Simulation summary

Within GGA-PBEsol, random substitution of ruthenium by manganese in Ru [No. 194] (3.1 for every 100 sites of the host lattice, starting from ferromagnetic order) is found to have a smallest nearest-neighbour separation between manganese atoms of 2.55 Å, a d_min(Mn–Ru) of 2.55 Å and a smallest nearest-neighbour separation between ruthenium atoms of 2.57 Å.